First-principles data

Q: What does r²SCAN+rVV10 give for layered-hexagonal Al₀.₆₇Sc₀.₃₃N (constrained flat) with O at a 6.25% anion-site fraction and cation vacancies at a 2.08% cation-site fraction for charge balance (no applied stress, one SQS realization with cell contents Al₃₁Sc₁₆N₄₅O₃) (remark: not checked against measurements)?
A: The a is 3.427 Å and the c-axis lattice constant is 4.281 Å.

Q: What does B2GP-PLYP-D3(BJ)//ωB97X-D3(BJ) give for the gas-phase dissociative electron attachment e⁻ + Ni(MeCp)2 → Ni(MeCp) + MeCp⁻ (remark: not checked against measurements)?
A: The E_th (thermochemical, 0 K) is 1.40 eV.

Q: What does r²SCAN+rVV10 give for In,Ta:Hf₀.₅Zr₀.₅O₂, orthorhombic Pbcn, 3.12% In + 3.12% Ta on cation sites (no applied stress, one SQS realization with cell contents Hf₁₅Zr₁₅InTaO₆₄)?
A: The average QTAIM atomic charge of In is 2.03 e, the average QTAIM atomic charge of Hf is 2.74 e, the average QTAIM atomic charge of Zr is 2.71 e, the average QTAIM atomic charge of Ta is 3.06 e and the average QTAIM atomic charge of O is -1.35 e.

Q: What does rev-vdW-DF2 give for the decomposition of adsorbed Mo(NH₃)Cl₂ to adsorbed MoCl₂ and NH₃ over the Mo/N-terminated (001) surface of β-Mo₂N (remark: this method missed its lab check)?
A: The E_a from the adsorbed reactant is 0.88 eV.

Q: What does transition-state theory with Eckart tunneling on ωB97M-V//ωB97X-D3(BJ) give for the gas-phase reaction Si(CH3)3(OCH3) + cyclo[CH2SiH2CH2SiH2] → Si(CH3)3(CH2SiH2CH2SiH2OCH3) (second reactant: a molecular model of a carbosilane ring of two Si; surface modeled: a low-k organosilicate) (remark: not checked against measurements)?
A: The log₁₀[k_∞(100 °C)/(cm³ molec⁻¹ s⁻¹)] is -38.9, the log₁₀[k_∞(200 °C)/(cm³ molec⁻¹ s⁻¹)] is -34.1, the log₁₀[k_∞(300 °C)/(cm³ molec⁻¹ s⁻¹)] is -31.0 and the log₁₀[k_∞(400 °C)/(cm³ molec⁻¹ s⁻¹)] is -28.7.

Q: What does r²SCAN+rVV10//rev-vdW-DF2 give for the surface reaction CCCH₂O_ads → CCCHO_ads + H_ads on single-crystal Cu(111) (remark: the same calculation in rev-vdW-DF2 missed its lab check)?
A: The E_a from the adsorbed reactant is 1.07 eV.

Task: estimate the rev-vdW-DF2 result for CH3CCN(CH3)CH3 adsorbed on Al/Ni-terminated NiAl(110) (remark: this method missed its lab check).
Answer: E_ad (negative = bound) -2.26 eV and reaction energy to form it from the gases CH₄, NH₃ and H₂ 4.93 eV

Task: estimate the r²SCAN+rVV10 result for Nb-substituted orthorhombic Pca2_1 ZrO₂ (Nb on 12.5% of cation sites) compensated by vacancies on 3.12% of cation sites (no applied stress, one SQS realization with cell contents Zr₂₇Nb₄O₆₄) (remark: not checked against measurements).
Answer: mean electronic dielectric constant 5.18